* Ba2ZnSeO6 (space group Fm-3m): MACE-MPA-0 (machine-learned potential) lowest zone-center optical phonon frequency (negative if imaginary) 102.5 1/cm
* Ca2CdPBi (space group Cmc2_1): HSE (remark: doubtful: it includes the strain energy of another functional's geometry) ΔEf -0.84 eV atom⁻¹
* Ba3Ag3AuIn2 (space group Cm), biaxially strained by +1% in the (100) plane, cell otherwise fixed: GGA-PBEsol DOS within ~0.2 eV of EF 0.666 states/eV per atom, E(ε) − E(0) 1.551 meV per atom, mean biaxial stress (tension positive) 0.961 GPa
* Sn2GeZnS4 (space group Pm): TPSSh calculated band gap 1.12 eV
* InAl3AsSb3 (space group Amm2): MACE-MPA-0 (machine-learned potential) Voigt–Reuss–Hill shear modulus 23.97 GPa, Young's modulus E in the Hill approximation 62.12 GPa, VRH Poisson's ratio 0.296, HV (empirical estimate) 3.619 GPa, longitudinal sound velocity vl (polycrystalline) 4.305 km/s, transverse sound velocity vt of the polycrystalline aggregate 2.318 km/s
* Be2Sn2P3Bi (space group C2): GGA-PBEsol calculated band gap 0.00 eV
* Ag2CdSiS3Te (space group Pc): PET-OMat-S (machine-learned potential) transverse sound velocity vt of the polycrystalline aggregate 1.703 km/s, elastic-constant Debye temperature TD 193.3 K
* Ba2BiNbO6 (space group C2/m): r²SCAN (remark: doubtful) directionally averaged hole effective mass (harmonic mean) 0.392 m0